{"formula": "Bi2GeSeTe3", "sg": "R3m, rhombohedral", "xc": "LDA", "V/N [Å³/atom]": 29.4}